Simulation summary

crystal & space group & system & theory & hole mass (harmonic mean over directions) [m_e] \\
\hline
C$_{2}$GaInO$_{2}$Y$_{2}$ & P3m1 & 1 + 1 superlattice & LDA & 0.549 \\